Simulation summary

Mn-Fe compound MnFe5 [P-3m1]
functional: LDA
magnetic moment per atom: 1.79 Bohr magnetons per atom

In2MnF4 (indium manganese fluoride) [I4/mmm]
functional: r2SCAN+rVV10
magnetic moment per atom: 0.71 Bohr magnetons per atom